crystal	symmetry	case	functional	remark	result	observed
TaSe<sub>2</sub>	P6<sub>3</sub>/mmc	-	LDA+SOC	-	electronic density of states near the Fermi level (within about 0.2 eV) 0.771 states/eV per atom	-
InGa<sub>3</sub>Al<sub>2</sub>P<sub>6</sub>	P-4m2	-3% biaxial strain in the (110) plane, other dimensions held	PBEsol	-	mean nearest-neighbour distance 2.331 angstrom; smallest first-neighbour distance of aluminum 2.324 angstrom; longest Al–X distance (X = first-shell neighbor) 2.324 angstrom	-
wurtzite InAs	-	-	PET-OMat-S+D3(BJ) (machine-learned potential)	-	shear modulus (VRH average) 24.65 GPa; E<sub>Hill</sub> 63.99 GPa; elastic constant C<sub>11</sub> 87.60 GPa; elastic constant C<sub>12</sub> 41.58 GPa; elastic constant C<sub>13</sub> 27.69 GPa; elastic constant C<sub>33</sub> 105.9 GPa	InAs (F-43m): shear modulus 28 GPa, Young's modulus 76 GPa (polycrystal)
anti-K2NiF4-type Ca<sub>4</sub>As<sub>2</sub>O	-	-	MACE-MPA-0 (machine-learned potential)	-	ΔH<sub>f</sub> -1.8 eV/atom	-
Cd3ZnS4	P-43m	-	Stillinger-Weber (force field)	-	volume per atom 24 Å3/atom	-
MnAl	Pm-3m	-	RPBE	-	electronic density of states near the Fermi level (within about 0.2 eV) 0.980 states/eV per atom; average band velocity magnitude at E<sub>F</sub> 2.612 10⁵ m/s; spin polarisation in the vicinity of the Fermi level -80.25 %; maximum atom-resolved spin moment 1.914 μ_B	MnAl (τ, P4/mmm): ordered moment 1.94 μB (for Mn)
alpha-MnSO<sub>4</sub>	-	+1.6% uniaxial strain along [010]	SevenNet-0 (machine-learned potential)	-	strain energy E<sub>s</sub> 0.569 meV/atom; uniaxial stress (tension positive) 0.960 GPa	-
Ga<sub>2</sub>Al<sub>2</sub>N<sub>3</sub>Sb	P3m1	-	PET-OMat-S (machine-learned potential)	-	ΔH<sub>f</sub> -0.7 eV/atom	-
cubic VFeSb	-	on the lattice of NbFeSb	PET-OMat-S (machine-learned potential)	-	shear modulus (VRH average) 42.94 GPa; E<sub>Hill</sub> 112.6 GPa; elastic constant C<sub>11</sub> 203.6 GPa; elastic constant C<sub>12</sub> 47.62 GPa; elastic constant C<sub>44</sub> 28.15 GPa; ν<sub>H</sub> 0.311	-
MgCd2ZnS4	Pm	+2.4% biaxial strain in the (001) plane, other dimensions held	PBEsol	without LO-TO splitting	highest phonon wavenumber at q = 0 (without LO–TO splitting) 307 cm^-1	-
3R-CuRhO<sub>2</sub>	-	-	PBE	-	mass density 6.826 g cm⁻³; mean nearest-neighbour distance 1.906 angstrom; lattice parameter a 3.122 angstrom; lattice parameter c 17.15 angstrom; Rh-site bond length averaged over the 6 nearest neighbours 2.065 angstrom	a = 3.075, c = 17.165 Å (CsCl2I type)
2H-CuAlO<sub>2</sub>	-	+1.2% biaxial strain in the (0001) plane	PBE0	-	theoretical smallest direct gap 4.803 eV	-
PtAu	P4/mmm	+1% biaxial strain in the (110) plane	PBEsol	-	lowest zone-centre optic mode frequency (negative when imaginary) 97.53 cm^-1	-
B<sub>3</sub>NAsSb	P3m1	-	PET-MAD-S 1.6 (machine-learned potential)	-	ΔH<sub>f</sub> 0.4 eV/atom	-
YAl<sub>2</sub>BO<sub>6</sub>	R32	-	PBEsol	-	hole effective mass (harmonic mean over directions) 1.634 m_e	-
MgCd3Zn3Se7	R3m	-	PBEsol	-	lattice parameter a 4.134 angstrom; lattice parameter c 71.57 angstrom; mass density 5.223 g cm⁻³; mean nearest-neighbour distance 2.498 angstrom	-